DFT results

DFT-PBEsol gives a (11-20)-oriented surface of trigonal MgCd2S2Te (P3m1, no. 156) (8.5 Å thick film) a theoretical band gap of 1.63 eV. r2SCAN+rVV10+SOC gives rhombohedral Ga5PAs3Sb (R3m, no. 160) a theoretical band gap of 0.00 eV. DFT-HSE06 gives a 2D slab of monoclinic Sb2CrS6 (C2/m, no. 12) (1 monolayer) a theoretical band gap of 0.00 eV. DFT-r2SCAN gives monoclinic Y5Ga4 (C2/m, no. 12) a theoretical band gap of 0.00 eV.